* Hf₇C₃ (#166), substitutional tantalum on the hafnium site (Ta_Hf) (site 4 of 4), site fraction 1/28: r2SCAN+SOC (remark: doubtful: it includes the strain energy of another functional's geometry) substitutional energy 0.31 eV
* Ru₃Co₅Si₈ (#146), neutral cobalt-site vacancy (V_Co) (next to 7 Si), simulation box of 32 atoms: PBEsol+DMFT largest long-lived d-shell local moment in the paramagnetic state 0.319 μ_B, max. d-shell μ_inst 1.401 μ_B
* CrRh (#123): PBEsol density of states within about 0.2 eV of the Fermi energy 0.877 states/eV per atom, Fermi-surface average of vF 4.323 10⁵ m/s, G_VRH 168.5 GPa, polycrystalline Young's modulus (Hill) 423.8 GPa, elastic tensor component C11 602.6 GPa, elastic tensor component C12 82.47 GPa
* Ir₅In₃ (#65), substitutional zinc on the indium site (Zn_In) (next to 2 In and 10 Ir), doped with 8.33% zinc: OFR2 density of states within about 0.4 eV of the Fermi energy 0.913 states/eV per atom